Within PBEsol, ordered HfTi₀.₅Zr₁.₅N₂ (No. 8) is found to have a mean bond length at the Hf site for 3-fold coordination of 2.223 Å and a mean bond length at the Ti site for 3-fold coordination of 2.073 Å.